Calculated properties

Compound & Space group & Theory & Computed smallest valence-to-conduction band gap at the same k-point [eV] \\
\hline
Cd2SSe & P4/nmm & r²SCAN+rVV10 & 1.041 \\
NaNCO & R3m & HSE06@PBE & 6.062 \\
HgN3 & P21/c & revM06 & 4.729 \\
BaAl$_{2}$TiO$_{6}$ & R$\bar{3}$ & TASK & 4.231 \\